First-principles data

Calculations on InGa5P2Sb4 (space group P3m1) (at 3 GPa) with MS2 yield a theoretical VBM–CBM gap of 0.00 eV.